{"formula": "Ge4Hf3Zr2", "sg": "P2_1/c", "xc": "r²SCAN", "E_f [eV per atom]": -0.85}
{"formula": "AlErPt", "sg": "Pnma", "xc": "r²SCAN", "bare conduction-electron plasma energy E_p [eV]": 3.74, "minimum unscreened plasma energy over polarizations [eV]": 2.98, "lowest plasmon excitation energy [eV]": 15.21, "plasmonic figure of merit −ε′/ε″ at 633 nm": 0.19, "solar absorptance of an opaque sample [%]": 42, "VLT (10 nm film) [%]": 31}
{"formula": "Ba3Sn5", "sg": "Fdd2", "xc": "r²SCAN", "DOS at the Fermi level [per eV per atom]": 0.31}
{"formula": "MoMnGe", "sg": "I4/mmm", "xc": "r²SCAN", "Mo 4d partial density of states at the Fermi level per eV per Mo atom": 0.85, "Mn 3d partial density of states at the Fermi level per eV per Mn atom": 0.40, "Ge 4s partial density of states at the Fermi level per eV per Ge atom": 0.023, "Ge 4p partial density of states at the Fermi level per eV per Ge atom": 0.11}
{"formula": "LaRuZn4", "sg": "Cmmm", "xc": "r²SCAN", "spectral reflectance R(λ) at 450 nm [%]": 52, "spectral reflectance R(λ) at 550 nm [%]": 50, "spectral reflectance R(λ) at 633 nm [%]": 46, "spectral reflectance R(λ) at 650 nm [%]": 45}
{"formula": "C12H7NO3", "sg": "P-1", "xc": "HSE", "calculated energy band gap [eV]": 2.87}
{"formula": "Cs2HgMoCl6", "sg": "R-3m", "xc": "r²SCAN+U+rVV10", "energy above the hull (EAH) [meV per atom]": 105, "ρ_calc [g/cc]": 4.18, "ΔE_f with SOC [eV per atom]": -1.528}
{"formula": "BFeO4Pb", "sg": "Pnma", "xc": "r²SCAN+U", "stiffness coefficient c44 [GPa]": 70.5, "stiffness coefficient c55 [GPa]": 61.7, "stiffness coefficient c66 [GPa]": 48.3}